First-principles data

At the r2SCAN on HSE06 geometries level, an antimony substitutional complexed with the vacancy in diamond cubic Si (Fd-3m) (charge -2, spin 1/2, about D3d symmetry, nucleus: Si with 4 Si at 2.36 to 2.39 Å, 2.39 Å from the atom with the most spin, mean of 6 alike) (remark: probably depends on the cell's size; sensitive to the k-mesh) shows a Voronoi atomic spin population ρ of 0.021 electrons.